{"compound": "ordered InAs₀.₂Sb₀.₈", "space_group": "Cm, No. 8", "system": "neutral indium antisite on the antimony site (InSb) (site 3 of 4), supercell size: 30 atoms", "method": "DFT-r2SCAN", "mean outward shift of the defect site's first shell of neighbours [Å]": -0.036, "largest shift of a host atom [Å]": 0.065}
{"compound": "Rh4Sn3Sb", "space_group": "Pm", "system": "neutral Sb vacancy, 32-atom cell", "method": "DFT-r2SCAN", "mean outward shift of the defect site's first shell of neighbours [Å]": 0.069, "largest shift of a host atom [Å]": 0.124}
{"compound": "Al₃Zr₁₂Mg", "space_group": "P4/mmm, No. 123", "system": "lead dopant on an aluminum site (PbAl) (site 2 of 2), substitution level 1/6", "method": "DFT-HSE06", "remark": "doubtful: it includes the strain energy of another functional's geometry", "substitution energy [eV]": 0.35}
{"compound": "In2GaAl3Sb6", "space_group": "Pmm2", "system": "neutral Ga-on-In antisite, 48-atom cell, from the pure elements", "method": "DFT-HSE06", "defect formation energy [eV]": -0.06}
{"compound": "MnYSi", "space_group": "Pnma, No. 62", "system": "neutral manganese self-interstitial (Mnᵢ), 24-atom simulation cell, with respect to the elemental phases", "method": "DFT-HSE06", "remark": "doubtful: it includes the strain energy of another functional's geometry", "defect formation energy [eV]": 3.89}
{"compound": "Ga₃Pt₂La₂Ge₃", "space_group": "C2, No. 5", "method": "DFT-PBEsol", "volume [Å³/atom]": 19.8}
{"compound": "(001)-oriented RhMnP surface", "space_group": "Pnma, No. 62", "system": "slab thickness = 14.0 Å", "method": "rMS-RPBEl", "density of states within about 0.2 eV of the Fermi level [states/eV per atom]": 0.359, "spin polarisation near the Fermi level [%]": -7.91, "largest spin moment on one atom [μB]": 3.739}
{"compound": "BaCu4P2", "space_group": "C2/m", "method": "r2SCAN-L", "density of states within about 0.4 eV of the Fermi level [states/eV per atom]": 0.354}
{"compound": "(110)-oriented MoW₂Ge₃Si₃ surface", "space_group": "I4mm, No. 107", "system": "slab thickness = 4.6 Å", "method": "DFT-HSE06", "remark": "doubtful: it includes the strain energy of another functional's geometry", "surface energy [J/m2]": 2.18}
{"compound": "MgZrIn6", "space_group": "P4/mmm", "system": "Cu substituting for Mg, 1 in 4", "method": "DFT-PBEsol", "density of states within about 0.4 eV of the Fermi level [states/eV per atom]": 0.462}
{"compound": "RuNi2Cu2", "space_group": "R-3m", "system": "(11-20) surface, 6.4 Å film", "method": "DFT-r2SCAN", "density of states within about 0.2 eV of the Fermi level [states/eV per atom]": 0.846, "spin polarisation near the Fermi level [%]": -24.99, "largest spin moment on one atom [μB]": 0.708}
{"compound": "MoW₂Ta₃", "space_group": "Pm, No. 6", "method": "r2SCAN+D3(BJ)", "density of states within about 0.4 eV of the Fermi level [states/eV per atom]": 0.716}
{"compound": "InGa2AlP4", "space_group": "P-42m", "method": "TPSS", "remark": "doubtful: it includes the strain energy of another functional's geometry", "energy of formation [eV/atom]": -0.40}
{"compound": "PbAuNaSe₂", "space_group": "P2/c, No. 13", "method": "DFT-HSE06", "mean distance from Au to its 2 nearest neighbours [Å]": 2.420}
{"compound": "Y5SiSe4", "space_group": "I4/m", "method": "DFT-PBEsol", "elastic constant C33 [GPa]": 209.4, "elastic constant C44 [GPa]": 30.46, "Poisson's ratio (Hill average)": 0.259, "longitudinal speed of sound in a polycrystal [km/s]": 5.081, "transverse speed of sound in a polycrystal [km/s]": 2.898, "elastic Debye temperature [K]": 335.6}
{"compound": "Al₃Sc₉O₂", "space_group": "P3̄m1, No. 164", "system": "cobalt dopant on an aluminum site (CoAl) (site 1 of 2), 16.7% Co doping", "method": "PBEsol+DMFT", "largest lasting moment of a d shell in the paramagnet [μB]": 0.483, "largest instantaneous moment of a d shell [μB]": 1.597}
{"compound": "W₂Ta₂Se₇Te", "space_group": "Pm, No. 6", "system": "iron dopant on a tantalum site (FeTa) (next to 5 Se and 1 Te), substitution level 1/4", "method": "r2SCAN+rVV10", "density of states within about 0.4 eV of the Fermi level [states/eV per atom]": 0.276, "largest spin moment on one atom [μB]": 2.603}
{"compound": "In₂AgSc₃", "space_group": "P3̄m1, No. 164", "system": "cadmium dopant on a silver site (CdAg), substitution level 1/6", "method": "DFT-PBEsol", "substitution energy [eV]": -0.07}
{"compound": "Ni5In", "space_group": "Cmmm", "system": "(100) surface, 7.3 Å film", "method": "AM05", "work function [eV]": 4.48}
{"compound": "WMoS3Se", "system": "As substituting for S (site 2 of 3) in a sheet, 16.7% As", "method": "DFT-HSE06", "theoretical widest gap near the Fermi level [eV]": 1.799, "theoretical gap between filled and empty levels [eV]": 0.000}
{"compound": "Sn₄CuAg₄Au", "space_group": "Pm, No. 6", "method": "DFT-PBEsol", "lattice constant a [Å]": 5.921, "lattice constant b [Å]": 4.622, "lattice constant c [Å]": 7.598, "β of the conventional cell [°]": 96.38}
{"compound": "(112̄0)-oriented TlMgCsCl₆ surface", "space_group": "P312, No. 149", "system": "slab thickness = 6.6 Å", "method": "DFT-HSE06", "theoretical smallest direct gap [eV]": 3.319}
{"compound": "(110)-oriented TaCrC₂ surface", "space_group": "P4/mmm, No. 123", "system": "slab thickness = 10.8 Å", "method": "DFT-HSE06", "net moment [μB/atom]": 0.64}
{"compound": "Cu₂Nb₃", "space_group": "I4/mmm, No. 139", "system": "vanadium dopant on a niobium site (next to 2 Cu and 12 Nb), substitution level 1/15", "method": "DFT-r2SCAN", "density of states within about 0.4 eV of the Fermi level [states/eV per atom]": 0.597}